When SnBr2 [P63/m] is calculated with r2SCAN+rVV10, the ω_max is 182 1/cm, the phonon band centre is 88 1/cm, the Debye temp. (from avg. phonon frequency) is 169 K, the largest frequency gap in the phonon band structure is 0 1/cm, the zero-point energy is 16.4 meV per atom and the constant-volume specific heat (Cv, 298 K) is 0.264 J g⁻¹ K⁻¹.